Task: estimate the PBEsol ΔSCF on r²SCAN+rVV10 geometries result for a surface Co atom (bonded to 9 Co, and to Hf of the adsorbate; 0.2 Å below the adsorbate-free surface's top heavy atom) beside intact adsorbed HfI4 on clean Co(0001) surface (areal coverage of 1.19 per square nanometer) (remark: its lab check passed, but had no case like this; its calibration, in a metal, may not carry over; about the mean of a spin-split line).
Answer: binding energy of the Co 2p3/2 photoemission line (zero at the Fermi level, calibrated using one measured line) 778.41 eV